Computed values

We ran DFT-HSE06 on MgYAu4Zn2 (11-20) in No. 166 (11.2-Å-thick slab) and found that its theoretical band gap is 0.00 eV.

We ran DFT-HSE06 on ZrTi6Ge4 (0001) in No. 166 (7.0-Å-thick slab) and found that its theoretical band gap is 0.00 eV.

When Ruddlesden–Popper NaLaTiO4 (1 0 0) (5.6-Å-thick slab) is calculated with DFT-PBEsol, the theoretical band gap is 2.28 eV.

We ran rVV10 on a two-dimensional (2D) nanosheet of CuAsSe2 in No. 62 (1L nanosheet) (remark: doubtful: the gap is so narrow that the bands may be crossed or inverted) and found that its theoretical band gap is 0.09 eV.

When the (100) surface of Ir3Ni in I4/mmm (9.4 Å film) is calculated with DFT (LDA), the theoretical band gap is 0.00 eV.

When TaNb2Mo5 in Fmmm is calculated with DFT-HSE06, the theoretical band gap is 0.00 eV.

When Pt3In2Sb (0 1 0) in No. 63 (7.1-Å-thick slab) is calculated with DFT-HSE06, the theoretical band gap is 0.00 eV.

We ran HISS on the (010) surface of Sr2AgGe2 in C2/m (9.3 Å film) and found that its theoretical band gap is 0.00 eV.

We ran DFT-HSE06 on ZrTaNi2Ge4 in No. 99 and found that its theoretical band gap is 0.00 eV.

When LiScI4 in No. 12 is calculated with r²SCAN+D3(BJ), the theoretical band gap is 1.83 eV.

We ran DFT-HSE06 on Ta6Zn7 (10-11) in No. 166 (12.8-Å-thick slab) and found that its theoretical band gap is 0.00 eV.

We ran DFT-HSE06 on a thin film exposing the (100) face of Ir8Rh (~8 Å thick ({110} of the parent cubic lattice), outermost Ir replaced by Au) and found that its theoretical band gap is 0.00 eV.